Calculated properties

| Compound | Method | Result |
|---|---|---|
| Fm-3m Ar(110) on Pnma YFeO3(100) | r2SCAN+rVV10 with HSE06 band edges | valence band lineup (Ar measured from YFeO3) -4.49 eV; conduction band lineup (Ar measured from YFeO3) 2.30 eV |
| tetragonal Ba4Sb2O(001) covered by tetragonal AlInAs2(001) [zincblende (100)] | r2SCAN+rVV10 with HSE06 band edges | valence band lineup (AlInAs2 measured from Ba4Sb2O) -0.41 eV; conduction band lineup (AlInAs2 measured from Ba4Sb2O) 0.03 eV |